Computed values

purple plague (AuAl2) (Fm-3m), (311) surface plane, 12.7 Å slab by PBEsol+D3 => N(E) within ~0.2 eV of E_F 0.435 states/eV per atom